Computed values

When a Ga-site vacancy in GaAs (gallium monoarsenide) (charge 0, spin 3/2, about C3v symmetry, nucleus: As with 4 Ga at 2.45 to 2.47 Å, 4.02 Å from the atom with the most spin, mean of 3 alike) is calculated with DD-PBE0 on HSE06 geometries (remark: rough, as it's sensitive to the k-mesh), the quadrupole coupling eQVzz/h of ⁷⁵As is 17.8 MHz.

We ran PBEsol on HSE06 geometries on P on N's site in wurtzite AlN in P63mc (charge +3, spin 1/2, about C1 symmetry, nucleus: Al with 3 N at 1.83 to 1.86 Å and 1 P at 2.49 Å, 2.49 Å from the atom with the most spin) (remark: a lower, rearranged state exists) and found that its quadrupole coupling eQVzz/h of ²⁷Al is 19.2 MHz and its net spin on the atom (in its Voronoi cell) is 0.050 electrons.

When interstitial Ti (Ti_i) diffusion in HfO2 (hafnium(IV) oxide) in Pca2_1 (path: the lowest for long-range travel along one line, charge +2) is calculated with r2SCAN meta-GGA (remark: depends on the cell's size; a change of spin could lower the barrier; the supercell may bias an open shell's anisotropy; not checked against measurements), the slope of the migration barrier with tensile biaxial strain in the (001) plane is -20 meV/% and the slope of the migration barrier with tensile strain under uniaxial stress along [100] is -10 meV/%.

We ran r²SCAN+rVV10 on the band of the O-H stretch of OH bonded to Si (2 modes per cell) at the reacting site before the step O-H* + SiHCl3 → O-SiHCl2* + HCl on a-SiO2 surface at a coverage of 4.1 OH/nm² (in-plane cell area of 1.5 nm²) (remark: such values missed their lab check in r2SCAN+rVV10; one small patch, and a learned potential made the glass) and found that its harmonic wavenumber (intensity-weighted mean) is 3842 cm-1, its anharmonic wavenumber (Morse estimate) is 3657 cm-1 and its harmonic wavenumber with D in place of H is 2798 cm-1.